First-principles data

Task: estimate the WC result for Na₂IF (space group P4/mmm, #123) (remark: doubtful: it includes the strain energy of another functional's geometry).
Answer: enthalpy of mixing ΔH_mix from the Fm3̄m end members NaI and NaF 323.7 meV atom⁻¹